Relaxed structures from a DFT study of these cases:
- the reaction Hf(NH2)3* + F* + NH3(g) → Hf(NH2)4* + HF(g) at a top Hf atom (originally bonded to 6 F) on HfF4(100)
- the reaction Hf(NH2)4* → Hf vacancy + Hf(NH2)4(g) at a top Hf atom (originally bonded to 6 F) on HfF4(100)
- the reaction Hf* + 4 F* → Hf vacancy + HfF4(g) at a top Hf atom (originally bonded to 6 F) on HfF4(100)
- the reaction Hf* + 4 F* + 4 NH3(g) → Hf vacancy + Hf(NH2)4(g) + 4 HF(g) at a top Hf atom (originally bonded to 6 F) on HfF4(100)
- the etch reaction HfF4(s) + 4 NH3(g) → Hf(NH2)4(g) + 4 HF(g) of bulk HfF4 (C2/c)
- a top Hf atom (originally bonded to 6 F) carrying 3 NH2 (the surface has 3 F fewer) on HfF4(100)
- a top Hf atom (originally bonded to 6 F) carrying 4 NH2 (the surface has 4 F fewer) on HfF4(100)

They can include metastable forms and reference structures, such as a clean host or a free molecule. Learned potentials proposed many of the starting structures, and made any amorphous part.

A slab (F124H8Hf32N4), relaxed in r2SCAN+rVV10 with the first 54 atoms held:
168
Lattice="12.5099 0 0 -3.1301 12.1119 0 0 0 32.5" pbc="T T F"
F 6.862 3.337 6
F -0.847 4.198 6.009
F -0.958 9.393 6
F 3.844 10.254 6.009
F 12.185 1.041 6.611
F 3.534 3.062 6.595
F 4.365 7.097 6.611
F 8.224 9.118 6.595
F 9.27 5.714 6.898
F 1.45 11.769 6.898
F 7.005 0.626 7.086
F -0.815 6.682 7.086
F 9.272 3.13 7.294
F 1.452 9.186 7.294
Hf 7.364 2.529 7.61
Hf 10.753 4.718 7.566
Hf -0.456 8.585 7.61
Hf 2.933 10.774 7.566
F 1.586 2.205 8.095
F 6.276 8.261 8.095
F 4.196 5.037 8.199
F 8.885 11.093 8.199
F 5.468 2.561 8.308
F 10.158 8.617 8.308
F 11.482 2.902 8.389
F 3.661 8.958 8.389
Hf -0.117 1.059 8.47
Hf 3.429 3.119 8.461
Hf 4.573 7.115 8.47
Hf 8.118 9.175 8.461
F 7.421 4.031 8.985
F -0.319 5.206 9.028
F -0.399 10.087 8.985
F 4.371 11.262 9.028
F 1.973 4.347 9.243
F 6.662 10.404 9.243
F 10.512 0.708 9.254
F 3.602 1.217 9.28
F 8.157 1.512 9.276
F 6.129 6.044 9.302
F 2.691 6.764 9.254
F 8.292 7.274 9.28
F 0.337 7.568 9.277
F -1.691 12.1 9.302
F 9.638 5.04 9.384
F 1.818 11.096 9.384
F 0.243 1.979 10.409
F 4.248 3.604 10.396
Hf 7.881 5.522 10.368
Hf 1.084 5.927 10.354
F 4.932 8.034 10.41
F 8.938 9.661 10.396
Hf 0.06 11.578 10.368
Hf 5.774 11.983 10.354
F 7.134 0.367 11.366
F 8.681 3.885 11.412
F 6.29 4.594 11.419
F 2.776 5.395 11.417
F -0.671 6.352 11.402
F -1.527 10.644 11.406
F 7.458 11.451 11.426
F 4.672 0.388 11.493
F 2.286 0.915 11.52
F 9.417 1.502 11.535
F 0.613 4.204 11.459
F 9.332 6.433 11.535
F 6.969 6.974 11.525
F 1.631 7.57 11.512
F 0.87 9.995 11.489
F 5.28 10.265 11.456
F -0.002 0.384 12.335
Hf 0.914 2.272 12.339
Hf 4.379 4.424 12.313
F 4.679 6.449 12.339
Hf 5.6 8.328 12.329
Hf 9.082 10.48 12.308
F 2.785 3.073 12.353
F 7.465 9.138 12.354
F 11.428 2.581 12.714
F 3.606 8.634 12.728
F 9.854 8.624 12.72
F 5.17 2.569 12.763
F 10.379 4.755 13.045
F -0.264 8.127 13.025
Hf 5.97 0.7 13.09
Hf 9.428 2.893 13.107
Hf 10.668 6.775 13.116
Hf 1.61 8.915 13.143
F 7.546 2.111 13.195
F 2.53 10.81 13.154
F 4.617 11.862 13.709
F 8.1 4.343 13.834
F 3.972 0.509 13.923
F 5.663 4.784 13.925
F -2.108 10.811 13.911
F 9.825 1.021 14.009
F 1.58 1.224 14.03
F 0.907 3.619 13.952
F 3.162 4.871 13.979
F -0.216 5.8 13.973
F 1.903 7.022 14.016
F 6.28 7.251 14.038
F 5.595 9.632 13.963
F 7.878 10.925 13.986
F 8.789 6.638 14.09
F 0.263 10.194 14.058
F -1.636 7.589 15.017
Hf 6.118 11.371 15.014
F 6.056 1.205 15.063
F 10.059 3.26 15.059
Hf 1.438 5.264 15.11
Hf 7.158 5.676 15.066
F 2.338 9.197 15.082
Hf -0.657 11.75 15.084
F 6.858 3.702 15.88
F 4.361 10.726 15.941
F 8.336 0.861 16.062
F -2.457 12.069 16.132
F 2.258 3.701 16.182
F -0.219 4.431 16.15
F 0.548 6.807 16.239
H 4.467 8.437 16.154
F 6.86 9.809 16.171
F -1.055 10.016 16.249
F 1.126 11.313 16.156
F 8.781 5.199 16.308
F 5.544 5.763 16.341
F 2.915 6.07 16.338
F 7.466 7.303 16.341
F 10.582 0.07 16.386
F 2.806 1.176 16.382
Hf 6.85 1.985 16.94
F 4.85 2.497 16.912
Hf 10.419 4.117 16.999
Hf -0.923 8.078 16.974
F 9.57 8.481 17.041
Hf 2.644 10.165 16.994
F 11.483 2.312 17.134
N 4.083 8.487 17.099
F 10.832 6.144 17.268
F 0.976 8.984 17.285
F 8.779 2.874 17.352
F 6.238 0.098 17.503
H 4.792 8.995 17.643
Hf 11.992 0.458 17.798
Hf 2.951 2.636 17.919
Hf 4.211 6.456 17.925
Hf 7.626 8.686 17.9
F 8.73 10.595 18.12
F 1.225 1.205 18.37
F 6.666 2.555 18.747
N 4.182 4.351 18.664
N 6.194 7.072 18.695
F 6.233 9.793 18.66
F 1.601 3.717 18.756
H 5.119 3.953 18.768
H 6.784 6.24 18.762
F -0.948 8.179 18.847
F 10.55 4.106 18.869
F 2.758 10.038 18.88
F 3.704 1.528 19.256
F 11.011 0.754 19.374
N 2.982 6.968 19.41
F 8.562 8.199 19.469
H 3.836 4.446 19.62
H 2.694 7.932 19.557
H 6.09 7.375 19.664
H 2.475 6.389 20.067

A slab (F124H8Hf32N4), relaxed in r2SCAN+rVV10 with the first 54 atoms held:
168
Lattice="12.5099 0 0 -3.1301 12.1119 0 0 0 32.5" pbc="T T F"
F 6.862 3.337 6
F -0.847 4.198 6.009
F -0.958 9.393 6
F 3.844 10.254 6.009
F 12.185 1.041 6.611
F 3.534 3.062 6.595
F 4.365 7.097 6.611
F 8.224 9.118 6.595
F 9.27 5.714 6.898
F 1.45 11.769 6.898
F 7.005 0.626 7.086
F -0.815 6.682 7.086
F 9.272 3.13 7.294
F 1.452 9.186 7.294
Hf 7.364 2.529 7.61
Hf 10.753 4.718 7.566
Hf -0.456 8.585 7.61
Hf 2.933 10.774 7.566
F 1.586 2.205 8.095
F 6.276 8.261 8.095
F 4.196 5.037 8.199
F 8.885 11.093 8.199
F 5.468 2.561 8.308
F 10.158 8.617 8.308
F 11.482 2.902 8.389
F 3.661 8.958 8.389
Hf -0.117 1.059 8.47
Hf 3.429 3.119 8.461
Hf 4.573 7.115 8.47
Hf 8.118 9.175 8.461
F 7.421 4.031 8.985
F -0.319 5.206 9.028
F -0.399 10.087 8.985
F 4.371 11.262 9.028
F 1.973 4.347 9.243
F 6.662 10.404 9.243
F 10.512 0.708 9.254
F 3.602 1.217 9.28
F 8.157 1.512 9.276
F 6.129 6.044 9.302
F 2.691 6.764 9.254
F 8.292 7.274 9.28
F 0.337 7.568 9.277
F -1.691 12.1 9.302
F 9.638 5.04 9.384
F 1.818 11.096 9.384
F 0.243 1.979 10.409
F 4.248 3.604 10.396
Hf 7.881 5.522 10.368
Hf 1.084 5.927 10.354
F 4.932 8.034 10.41
F 8.938 9.661 10.396
Hf 0.06 11.578 10.368
Hf 5.774 11.983 10.354
F 7.159 0.34 11.407
F 8.676 3.898 11.438
F 6.29 4.593 11.414
F 2.778 5.398 11.412
F -0.676 6.353 11.394
F -1.538 10.649 11.403
F 7.455 11.452 11.427
F 4.675 0.403 11.484
F 2.285 0.915 11.519
F 9.437 1.515 11.518
F 0.612 4.206 11.468
F 9.342 6.436 11.521
F 6.972 6.971 11.526
F 1.619 7.573 11.516
F 0.841 9.991 11.486
F 5.284 10.263 11.458
F -0.006 0.385 12.331
Hf 0.918 2.272 12.337
F 2.79 3.072 12.348
Hf 4.385 4.425 12.306
F 4.683 6.448 12.34
Hf 5.597 8.326 12.332
F 7.461 9.138 12.349
Hf 9.075 10.48 12.312
F 11.437 2.575 12.743
F 3.601 8.636 12.718
F 9.842 8.621 12.734
F 5.176 2.573 12.756
F -0.278 8.144 13.03
Hf 5.957 0.702 13.103
Hf 9.431 2.867 13.117
F 10.362 4.749 13.076
Hf 10.667 6.769 13.102
Hf 1.608 8.935 13.147
F 2.505 10.813 13.083
F 7.555 2.07 13.174
F 3.974 0.503 13.931
F 8.094 4.275 13.898
F 5.674 4.779 13.922
F -0.19 5.79 13.922
F -2.098 10.809 13.904
F 4.507 11.809 13.873
F 9.77 0.96 13.997
F 1.575 1.217 14.016
F 0.952 3.608 13.971
F 3.165 4.892 13.956
F 8.762 6.617 14.049
F 1.877 7.075 14.014
F 6.291 7.258 14.039
F 5.597 9.634 13.958
F 7.881 10.919 13.999
F 0.278 10.191 14.107
F -1.651 7.531 15.019
F 6.045 1.304 15.057
F 10.096 3.188 15.057
Hf 1.45 5.292 15.082
Hf 7.16 5.682 15.067
F 2.426 9.293 15.084
Hf 6.114 11.312 15.066
Hf -0.683 11.762 15.098
F 6.814 3.791 15.987
F 8.32 0.803 16.08
F -0.211 4.399 16.105
F 2.983 6.309 16.135
F 6.967 9.739 16.142
F -2.475 12.076 16.126
F 8.85 5.178 16.24
F 0.529 6.735 16.243
F -1.095 10.009 16.249
F 4.494 10.515 16.159
F 1.051 11.391 16.198
F 2.741 1.285 16.335
F 2.32 3.886 16.287
F 5.489 5.85 16.298
F 10.566 0.025 16.443
F 7.51 7.239 16.388
Hf 6.882 2.005 16.934
F 4.863 2.455 16.945
Hf 10.454 4.098 16.976
Hf -0.921 8.058 16.959
Hf 2.576 10.236 17.03
F 11.516 2.283 17.14
F 9.581 8.447 17.07
F 0.977 8.915 17.103
F 8.8 2.858 17.309
F 10.854 6.119 17.297
F 6.296 0.111 17.444
Hf 12.009 0.435 17.83
Hf 4.113 6.495 17.829
Hf 2.985 2.638 17.945
Hf 7.639 8.676 17.905
N 3.78 8.687 17.998
H 4.693 9.145 18.091
F 8.79 10.57 18.143
F 1.26 1.152 18.386
H 5.184 4.026 18.622
N 4.238 4.408 18.603
N 6.094 7.141 18.659
F 6.308 9.871 18.652
F 6.71 2.52 18.754
F 1.627 3.652 18.85
F 10.563 4.061 18.848
H 6.662 6.3 18.78
F -0.857 8.167 18.832
F 1.949 10.508 18.802
H 3.406 8.733 18.947
N 2.561 6.484 19.127
F 3.75 1.589 19.311
F 11.028 0.74 19.403
H 2.087 5.642 19.436
H 1.968 7.267 19.38
F 8.535 8.135 19.482
H 3.979 4.493 19.586
H 5.965 7.479 19.615

A slab (F124H8Hf32N4), relaxed in r2SCAN+rVV10 with the first 54 atoms held:
168
Lattice="12.5099 0 0 -3.1301 12.1119 0 0 0 32.5" pbc="T T F"
F 6.862 3.337 6
F -0.847 4.198 6.009
F -0.958 9.393 6
F 3.844 10.254 6.009
F 12.185 1.041 6.611
F 3.534 3.062 6.595
F 4.365 7.097 6.611
F 8.224 9.118 6.595
F 9.27 5.714 6.898
F 1.45 11.769 6.898
F 7.005 0.626 7.086
F -0.815 6.682 7.086
F 9.272 3.13 7.294
F 1.452 9.186 7.294
Hf 7.364 2.529 7.61
Hf 10.753 4.718 7.566
Hf -0.456 8.585 7.61
Hf 2.933 10.774 7.566
F 1.586 2.205 8.095
F 6.276 8.261 8.095
F 4.196 5.037 8.199
F 8.885 11.093 8.199
F 5.468 2.561 8.308
F 10.158 8.617 8.308
F 11.482 2.902 8.389
F 3.661 8.958 8.389
Hf -0.117 1.059 8.47
Hf 3.429 3.119 8.461
Hf 4.573 7.115 8.47
Hf 8.118 9.175 8.461
F 7.421 4.031 8.985
F -0.319 5.206 9.028
F -0.399 10.087 8.985
F 4.371 11.262 9.028
F 1.973 4.347 9.243
F 6.662 10.404 9.243
F 10.512 0.708 9.254
F 3.602 1.217 9.28
F 8.157 1.512 9.276
F 6.129 6.044 9.302
F 2.691 6.764 9.254
F 8.292 7.274 9.28
F 0.337 7.568 9.277
F -1.691 12.1 9.302
F 9.638 5.04 9.384
F 1.818 11.096 9.384
F 0.243 1.979 10.409
F 4.248 3.604 10.396
Hf 7.881 5.522 10.368
Hf 1.084 5.927 10.354
F 4.932 8.034 10.41
F 8.938 9.661 10.396
Hf 0.06 11.578 10.368
Hf 5.774 11.983 10.354
F 7.136 0.34 11.383
F 6.284 4.603 11.426
F 2.779 5.401 11.419
F -0.655 6.362 11.433
F 0.875 9.962 11.42
F -1.515 10.636 11.411
F 7.469 11.457 11.419
F 4.662 0.369 11.519
F 2.285 0.911 11.522
F 9.412 1.503 11.543
F 8.648 3.903 11.453
F 0.613 4.202 11.452
F 9.339 6.45 11.522
F 6.972 6.976 11.519
F 1.634 7.583 11.475
F 5.289 10.263 11.455
F 0.008 0.389 12.34
Hf 0.912 2.271 12.337
F 2.783 3.07 12.346
Hf 4.383 4.42 12.32
Hf 5.609 8.319 12.339
F 7.479 9.138 12.345
Hf 9.096 10.482 12.304
F 4.689 6.441 12.359
F 11.416 2.576 12.701
F 3.607 8.627 12.746
F 9.85 8.629 12.745
F 5.181 2.566 12.752
F 10.338 4.755 13.031
Hf 5.982 0.699 13.106
Hf 9.423 2.897 13.129
Hf 10.633 6.771 13.14
F -0.279 8.128 13.079
Hf 1.587 8.916 13.069
F 2.544 10.802 13.122
F 7.546 2.088 13.16
F 4.596 11.845 13.798
F 0.875 3.616 13.932
F 1.885 6.993 13.943
F 5.647 9.647 13.933
F 0.248 10.309 13.897
F -2.115 10.833 13.933
F 4.039 0.575 13.984
F 9.792 1.037 14.047
F 1.616 1.226 14.039
F 8.085 4.234 14.016
F 5.669 4.759 13.963
F 3.163 4.856 13.966
F -0.272 5.785 13.998
F 6.307 7.247 14.045
F 7.902 10.961 13.958
F 8.747 6.576 14.079
F -1.71 7.562 15.05
F 2.155 9.202 15.016
Hf 6.178 11.344 15.016
F 6.127 1.239 15.097
F 10.171 3.273 15.053
Hf 1.428 5.265 15.074
Hf -0.608 11.763 15.089
Hf 7.104 5.68 15.155
F 4.511 10.534 15.98
F 2.25 3.633 16.089
F 6.767 3.767 16.145
F 7.004 9.794 16.113
F 1.195 11.251 16.143
F 8.36 0.714 16.172
F -0.174 4.477 16.2
F 0.543 6.899 16.162
F -0.956 9.962 16.181
F -2.372 12.033 16.184
F 8.811 5.195 16.322
F 2.823 5.999 16.327
F 5.465 5.951 16.336
F 3.874 8.24 16.341
F 10.67 0.072 16.355
F 2.877 1.159 16.435
F 7.52 7.283 16.43
Hf 2.751 10.012 16.834
Hf 6.91 1.899 16.995
Hf 10.441 4.129 16.992
Hf -0.915 8.075 16.988
F 11.513 2.331 17.133
F 4.923 2.36 17.077
F 9.601 8.512 17.107
F 8.806 2.837 17.283
F 10.865 6.153 17.312
F 1.065 9.005 17.409
F 3.15 11.967 17.504
Hf 12.041 0.488 17.804
Hf 2.979 2.765 17.89
Hf 3.985 6.842 17.862
Hf 7.614 8.766 17.902
F 8.806 10.627 18.15
H 5.156 4.336 18.237
F 1.247 1.294 18.365
N 4.192 4.615 18.404
N 3.55 9.117 18.608
F 6.31 10.026 18.601
F 1.59 3.834 18.682
N 5.997 7.336 18.677
H 6.509 6.456 18.763
H 4.459 9.554 18.797
F 6.848 2.143 18.86
F 10.505 4.086 18.866
F -0.88 8.196 18.867
N 2.481 6.636 19.185
H 2.024 5.742 19.337
F 11.047 0.771 19.375
F 3.641 1.845 19.409
H 4.098 4.619 19.421
F 8.478 8.211 19.495
H 3.024 9.182 19.474
H 1.908 7.354 19.604
H 5.91 7.662 19.64

A slab (F124H8Hf32N4), relaxed in r2SCAN+rVV10 with the first 54 atoms held:
168
Lattice="12.5099 0 0 -3.1301 12.1119 0 0 0 32.5" pbc="T T F"
F 6.862 3.337 6
F -0.847 4.198 6.009
F -0.958 9.393 6
F 3.844 10.254 6.009
F 12.185 1.041 6.611
F 3.534 3.062 6.595
F 4.365 7.097 6.611
F 8.224 9.118 6.595
F 9.27 5.714 6.898
F 1.45 11.769 6.898
F 7.005 0.626 7.086
F -0.815 6.682 7.086
F 9.272 3.13 7.294
F 1.452 9.186 7.294
Hf 7.364 2.529 7.61
Hf 10.753 4.718 7.566
Hf -0.456 8.585 7.61
Hf 2.933 10.774 7.566
F 1.586 2.205 8.095
F 6.276 8.261 8.095
F 4.196 5.037 8.199
F 8.885 11.093 8.199
F 5.468 2.561 8.308
F 10.158 8.617 8.308
F 11.482 2.902 8.389
F 3.661 8.958 8.389
Hf -0.117 1.059 8.47
Hf 3.429 3.119 8.461
Hf 4.573 7.115 8.47
Hf 8.118 9.175 8.461
F 7.421 4.031 8.985
F -0.319 5.206 9.028
F -0.399 10.087 8.985
F 4.371 11.262 9.028
F 1.973 4.347 9.243
F 6.662 10.404 9.243
F 10.512 0.708 9.254
F 3.602 1.217 9.28
F 8.157 1.512 9.276
F 6.129 6.044 9.302
F 2.691 6.764 9.254
F 8.292 7.274 9.28
F 0.337 7.568 9.277
F -1.691 12.1 9.302
F 9.638 5.04 9.384
F 1.818 11.096 9.384
F 0.243 1.979 10.409
F 4.248 3.604 10.396
Hf 7.881 5.522 10.368
Hf 1.084 5.927 10.354
F 4.932 8.034 10.41
F 8.938 9.661 10.396
Hf 0.06 11.578 10.368
Hf 5.774 11.983 10.354
F 7.144 0.324 11.386
F 8.642 3.893 11.43
F 6.282 4.603 11.423
F 2.777 5.402 11.416
F -0.656 6.346 11.433
F -1.529 10.648 11.408
F 7.475 11.459 11.414
F 4.67 0.382 11.503
F 2.288 0.914 11.522
F 9.425 1.502 11.533
F 0.616 4.199 11.459
F 9.336 6.467 11.512
F 6.972 6.978 11.518
F 1.626 7.586 11.49
F 0.854 9.99 11.482
F 5.295 10.264 11.455
Hf 0.912 2.269 12.338
Hf 4.379 4.42 12.314
Hf 5.606 8.322 12.333
Hf 9.09 10.488 12.31
F 0.008 0.394 12.352
F 2.778 3.074 12.352
F 4.686 6.442 12.352
F 7.475 9.143 12.357
F 11.42 2.574 12.709
F 3.604 8.624 12.718
F 9.851 8.639 12.739
F 5.167 2.561 12.75
F 10.332 4.758 12.979
Hf 5.981 0.696 13.094
F 7.547 2.086 13.121
Hf 9.42 2.895 13.11
Hf 10.629 6.78 13.127
F -0.272 8.112 13.059
Hf 1.605 8.912 13.127
F 2.528 10.803 13.131
F 4.568 11.837 13.836
F 0.868 3.619 13.946
F 5.652 4.755 13.947
F 1.846 6.977 13.948
F 5.618 9.642 13.937
F -2.094 10.847 13.933
F 4.028 0.528 13.97
F 1.631 1.241 14.044
F 8.075 4.247 13.976
F 3.147 4.865 13.964
F 6.3 7.247 14.032
F 0.27 10.211 14.048
F 7.888 10.976 13.961
F 9.774 1.042 14.059
F -0.327 5.764 14.051
F 8.763 6.578 14.08
F 6.123 1.309 15.048
F 10.165 3.326 15.017
F -1.707 7.635 15.025
F 2.353 9.152 15.047
Hf 6.156 11.317 15.047
Hf 1.409 5.269 15.065
Hf 7.091 5.682 15.136
Hf -0.609 11.769 15.111
F 8.375 0.747 16.142
F 2.293 3.661 16.102
F 6.761 3.774 16.088
F 7.031 9.754 16.069
F 4.518 10.488 16.073
F 1.199 11.248 16.147
F 0.749 0.011 16.18
F 0.505 6.834 16.193
F -0.131 4.423 16.266
F 8.771 5.189 16.315
F 5.424 5.893 16.306
F 2.843 6.084 16.268
F -1.049 10.048 16.267
F 10.633 0.021 16.419
F 7.483 7.263 16.404
F 2.892 1.14 16.473
Hf 6.929 1.925 16.944
F 11.36 2.291 17.02
F 4.904 2.362 16.971
Hf 10.421 4.143 16.955
Hf -0.956 8.104 16.969
Hf 2.7 10.077 16.978
F 3.745 8.306 17.134
F 9.553 8.512 17.143
F 10.821 6.153 17.228
F 8.799 2.87 17.305
F 0.972 8.971 17.277
F 6.277 0.023 17.399
Hf 12.054 0.553 17.782
Hf 3.11 2.827 17.865
Hf 7.516 8.743 17.903
Hf 3.965 6.331 18.003
F 1.143 1.768 18.179
F 8.796 10.709 18.163
H 1.26 4.905 18.257
H 5.627 4.041 18.515
F 6.215 10.005 18.521
N 4.663 4.339 18.623
N 2.214 4.706 18.552
N 5.968 7.239 18.638
F 6.789 2.281 18.801
F 10.661 4.084 18.823
H 6.549 6.421 18.833
F -0.892 8.079 18.849
F 2.761 10.077 18.865
F 11.252 0.908 19.446
F 3.409 1.855 19.457
F 8.389 8.278 19.52
H 4.509 4.284 19.631
H 2.171 4.729 19.569
N 3.151 7.18 19.627
H 5.786 7.61 19.573
H 3.358 8.136 19.899
H 2.314 6.904 20.12
